Calculated properties

Compound; Symmetry; System; Method; Result
Zr2HfSiO8; I-4m2; -; DFT (PBE); hole mass (harmonic mean over directions) 7.135 m_e
half-Heusler TiNiGe; F-43m; -; DFT (PBEsol); "hole mass (harmonic mean over directions) 0.877 m_e; shear modulus (Hill average) 91.19 GPa; Young's modulus (Hill average) 230.5 GPa; elastic constant C11 267.7 GPa; elastic constant C12 109.9 GPa"
In2Al2S3Se; Pm; -; GLLB-SC; hole mass (harmonic mean over directions) 0.546 m_e
Ge2HfTiO6; I4mm; at 6 GPa; DFT (PBE); hole mass (harmonic mean over directions) 0.621 m_e
SiGe5N8; Pm; +1.2% biaxial strain in the (001) plane; DFT-LDA; hole mass (harmonic mean over directions) 1.415 m_e
GaInN2; Cm; -; DFT (r2SCAN); hole mass (harmonic mean over directions) 0.175 m_e
YAlN2; R3m; -; DFT (PBE); "hole mass (harmonic mean over directions) 2.275 m_e; shear modulus (Hill average) 20.95 GPa; Young's modulus (Hill average) 59.57 GPa; elastic constant C11 192.2 GPa; elastic constant C12 78.69 GPa"
Cu2InAlSe4; P-3m1; -; DFT (PBE); hole mass (harmonic mean over directions) 0.622 m_e